DFT results

| formula | system | method | remark | segregation energy at the most stable site, relative to the most stable site in bulk Ir (negative = bound) [eV] |
|---|---|---|---|---|
| Zn solute at the Ir Σ5(310)[001] STGB (fcc) | with 1.07 solute atoms per square nanometre | RPBE | the same calculation in r2SCAN missed its lab check | -0.38 |